DFT results

Q: What does RPBE give for Ta at the (11-23)[1-100] symmetric tilt grain boundary in hcp Ru (one solute atom per 0.83 nm²) (remark: only its sign in r2SCAN was checked against measurements)?
A: The ΔW_sep per solute atom (Rice-Wang), as-cleaved solute site, negative for embrittlement is 0.62 eV.

Task: estimate the DFT-PBEsol result for Cl segregated at the Σ7 (321)[-111] symmetric tilt grain boundary in fcc Cu (one impurity atom per 0.96 nm²) (remark: only its sign in r2SCAN was checked against measurements).
Answer: ΔW_sep per solute atom (Rice-Wang), as-cleaved solute site, negative for embrittlement -2.37 eV